Compound; Theory; log₁₀(k_−1/s⁻¹), reverse step, per site with θ = 1 for each reacting adsorbate, T = 300 °C; log10 of the reactive sticking coefficient at 300 °C
the reaction SiH3CH3* → CH3* + SiH3* on Si-terminated CoSi2(111); harmonic transition-state theory on RPBE//rev-vdW-DF2; -7.8; -21.5